Simulation summary

r2SCAN meta-GGA predicts that a (101)-oriented NbV₄Mn₅ surface [P4/mmm, tetragonal] (film 11.3 angstroms in thickness) has a vacuum work function of 3.93 eV.
vdW-DF predicts that a (001)-oriented Zr₂N surface [I4₁/amd, tetragonal] (film 11.9 angstroms in thickness) has a mean density of states in a window of roughly ±0.2 eV centred on EF of 0.536 states/eV per atom.
PBEsol+D3 predicts that a (010)-oriented Mg₂Cd₂ZnS₅ surface [Cm, monoclinic] (film 8.0 angstroms in thickness) has an electron affinity χ of 3.50 eV.
r2SCAN meta-GGA gives tin on the arsenic site in BaZrAs₂O₈ [P-3, trigonal] (1/6 substitution) an a-axis lattice constant of 5.440 Å, a cell parameter along the c axis of 7.578 Å, an average distance from the impurity site to the 4 nearest atoms of 1.946 Å and a ΔV_atom/V_atom of 3.004 %.
DFT-LDA gives nickel on the copper site in 3R beta-CuCNS (1/8 substitution) (remark: doubtful: the moment doesn't fit the electron count, so bands are partly filled on this k-mesh) a total spin moment per cell of 0.780 μ_B and a max. atomic spin moment ms of 0.477 μ_B.
r2SCAN meta-GGA predicts that Pb3Se2Te [P2/m] has a formation enthalpy of -0.61 eV/atom.
DFT (PBEsol) predicts that LiAgHgSnS₃Te [P1, triclinic] has a density ρ of 5.456 g/cm³, a mean nearest-neighbour distance of 2.483 Å, an a-axis lattice constant of 5.795 Å, a unit-cell edge length b of 5.860 Å, a cell parameter along the c axis of 7.108 Å and a mean nearest-neighbour (NN) distance of silver for a coordination number of 4 of 2.561 Å.
M06-SX predicts that tellurium on the selenium site in BeAg₂SiSe₄ [I-4, tetragonal] (1/16 substitution) has a calculated largest gap near EF of 2.593 eV and a calculated energy separation between the highest filled and lowest empty states of 2.593 eV.
HSEsol predicts that a freestanding sheet of In₂Sb₄Se₄Te₅ [Cm, monoclinic] (number of layers: 2) has a calculated band gap Eg of 0.57 eV.
r2SCAN meta-GGA gives Ni substituting for Cu in V3Cu2 [I4/mmm] (1 in 10) an energy of substitution of -0.42 eV.
DFT-LDA gives Ag substituting for Al in wurtzite AlN [P63mc] (1 in 36) a total spin moment per cell of 2.001 μ_B and a max. atomic spin moment ms of 0.436 μ_B.
r2SCAN meta-GGA predicts that ScZrTi₂P₂ [I4mm, tetragonal] has a calculated band gap Eg of 0.00 eV.
DFT (PBEsol) gives Re substituting for Ta in Ta2O5 [Cmmm] (1 in 8) (remark: doubtful) an energy of substitution of 5.36 eV.
HSE06 hybrid DFT predicts that a (010)-oriented Sc₆GeTe₅ surface [C2/m, monoclinic] (film 18.3 angstroms in thickness) has a vacuum work function of 3.14 eV.
HSE06 hybrid DFT gives the (11-20) surface of RhNiCu2 [R-3m] (7.7 Å film) a total magnetic moment per atom of 0.32 Bohr magnetons per atom.
SevenNet-l3i5 (machine-learned potential) predicts that Co₂Pd₃ [R-3m, rhombohedral] has a mean atomic volume of 13.8 Å3/atom.
r2SCAN meta-GGA gives a neutral lanthanum vacancy defect in LaAuGa₂ [R-3m, rhombohedral] (supercell size: 32 atoms) an average outward movement of the atoms coordinating the defect site of -0.051 Å and a maximum atomic displacement in the host lattice of 0.145 Å.
optB88-vdW gives a (11-20)-oriented SrGa₅ surface [P6/mmm, hexagonal] (film 6.8 angstroms in thickness) a vacuum work function of 3.71 eV.
r2SCAN+rVV10 gives rhodium on the cobalt site in TlCoB₂O₆ [R-3, rhombohedral] (1/4 substitution) an energy of substitution of 0.95 eV.
HSE06 hybrid DFT gives Ca₈Pd₃Au₃Zn₂ [Fmm2, orthorhombic] a mean density of states in a window of roughly ±0.4 eV centred on EF of 0.401 states/eV per atom.
DFT (PBEsol) gives a neutral selenium-on-tellurium antisite in Sn₃TeSe₃ [P2₁/m, monoclinic] (relative to the pure elements, supercell of 28 atoms) a ΔEf of -0.29 eV.
HSE06 hybrid DFT gives YbNi₄Cd [F-43m, cubic] (remark: doubtful) a spin polarisation in the vicinity of the Fermi level of -58.61 %.
HSE06 hybrid DFT gives a (110)-oriented Sc₂RuNi surface [P4/mmm, tetragonal] (film 9.0 angstroms in thickness) a calculated band gap Eg of 0.00 eV.
HSE06 hybrid DFT gives RbCdBiBr5Cl [P1] an energy of mixing ΔE_mix (reference states: RbCdBiBr₆ and RbCdBiCl₆, both in space group P312) of 0.018 meV/atom.